| Compound | Symmetry | System | Functional | Remark | Highest-frequency Γ mode without LO–TO splitting [cm^-1] |
|---|---|---|---|---|---|
| SrCaZrPbO6 | R3 | +1.6% uniaxial strain along [1-100] | r2SCAN | without LO-TO splitting | 705 |
| Pb3Si2 | R-3m | on the lattice of Sn3Si2 | PBEsol | without LO-TO splitting | 470 |